Calculated properties

Meep, on r2SCAN gives TiTaRe₂ intermetallic (space group Fm3̄m) a 365 nm extinction ratio as a wire-grid polarizer of 56.7 dB and a transmittance of the wire-grid polariser at a wavelength of 365 nm of 57 %.

r2SCAN+rVV10 gives SnBa₂SbO₆ (space group I4/mmm) a heat of formation of -2.42 eV per atom.